Computed values

GGA-PBEsol gives Hf5TaFe4 (space group P4/mmm, no. 123) a density of electronic states g(E) within roughly 0.2 eV on either side of the Fermi level of 0.580 states/eV per atom, a Voigt–Reuss–Hill shear modulus of 77.81 GPa, a Hill Young's modulus E_H of 203.8 GPa, an elastic modulus C11 of 324.9 GPa, an elastic modulus C12 of 102.8 GPa and an elastic modulus C13 of 118.7 GPa.

vdW-DF-cx predicts that a (10-11) film of CoPt4 (about 7 Å thick ({733} on the underlying cubic axes), with Ni for the outermost Pt) has a net magnetization of 0.62 μB/atom.

vdW-DF2 predicts that a thin (100)-oriented layer of Ba3Al2GeSi (about 11 Å thick (on the ordered crystal's own axes), with Mg for the outermost Al) has a density of electronic states g(E) within roughly 0.2 eV on either side of the Fermi level of 0.553 states/eV per atom.

SevenNet-0 (machine-learned potential) gives the (100) surface of CrNi4 (space group I4/m) (8.3 Å film) a surface energy γ of 2.52 J m-2.

GGA-PBEsol gives a neutral vacant Ag site (VAg) in Ba6AgN (space group R-3, no. 148) (32-atom cell) a density of electronic states g(E) within roughly 0.4 eV on either side of the Fermi level of 1.238 states/eV per atom.

HSE06 gives La2PTe (space group Pmmn) an incompressibility of 66 GPa.

GGA-PBEsol predicts that the (11-20) NbWSi2C4 surface (space group P3m1, no. 156) (7.8 Å film) has a surface energy γ of 2.07 J m-2.

rVV10 predicts that an atomically thin sheet of NiV2Se6 (space group C2/m, no. 12) (2 layers) has a calculated E_gap of 0.00 eV.

r2SCAN+rVV10 predicts that the (1 0 0) SrCuNiF6 surface (space group C2, no. 5) (10.8 Å film) has an electron affinity (EA) of 5.36 eV.

r2SCAN-L predicts that the (0001) Ta4Mo3 surface (space group R-3m, no. 166) (19.6 Å film) has a calculated E_gap of 0.00 eV.

HSE06 predicts that neutral antisite Mg on the Ag sublattice (MgAg) in BaMgAgGa (space group R3m, no. 160) (32-atom cell) has a density of electronic states g(E) within roughly 0.4 eV on either side of the Fermi level of 0.528 states/eV per atom.

LDA gives Hf4SnS3Se7 (space group P3m1, no. 156) (remark: doubtful: it includes the strain energy of another functional's geometry) a ΔE_f of -1.21 eV per atom.

HISS predicts that a neutral Te vacancy in a sheet of ZrTeS4 (36-atom cell) has a calculated max. energy gap near E_F of 1.563 eV and a calculated HOMO-LUMO energy gap ΔE_HL of 0.105 eV.

r2SCAN+SOC gives the (1 0 0) CaAg3In surface (space group I4mm, no. 107) (4.1 Å film) (remark: doubtful: it includes the strain energy of another functional's geometry) a surface energy γ of 0.78 J m-2.

vdW-DF-cx gives a neutral Zn-on-Hg antisite (site 1 of 2) in CdHgZnTe3 (space group P3m1) (36-atom cell, from the pure elements) (remark: doubtful: it includes the strain energy of another functional's geometry) an E_form of -0.36 eV.

r2SCAN+D4 predicts that a neutral O interstitial (O(i)) in Ba3InS4Cl (space group I4/mcm, no. 140) (36-atom cell, from the pure elements) (remark: doubtful: it includes the strain energy of another functional's geometry) has an E_form of -0.89 eV.